Calculated properties

Within DFT-HSE06, O$_{5}$SiSn$_{3}$ [Cc, No. 9] is found to have a calculated energy band gap of 2.45 eV.

MgO$_{2}$Zn [Pmc2$_{1}$, No. 26] was studied in DFT-HSE06, where its calculated energy band gap equals 3.86 eV. In the lab, Mg0.5Zn0.5O (alloy) shows a band gap of 4.5 eV (film, metastable solid solution).

Within an optimally tuned hybrid with spin-orbit coupling, thortveitite-type O$_{7}$V$_{2}$Zn$_{2}$ is found to have a calculated energy band gap of 3.91 eV.

Within DFT-HSE06, Ba8Ti3Nb4O24 [P3m1] is found to have a calculated energy band gap of 3.64 eV.

GaNaP [C2/m, No. 12] was studied in r2SCAN+rVV10, where its calculated energy band gap equals 0.79 eV.

Within DFT-r2SCAN, orthorhombic-I ZrO2 [Pbca] is found to have a calculated energy band gap of 4.28 eV. When ZrO2 (phase not stated) is measured, the band gap is 5.8 eV.

NiO$_{8}$P$_{2}$SrZn [P$\bar{1}$, No. 2] was studied in r2SCAN+U, where its calculated energy band gap equals 4.18 eV.

Within DFT-HSE06, InNb$_{3}$O$_{9}$ [P2$_{1}$, No. 4] is found to have a calculated energy band gap of 4.25 eV.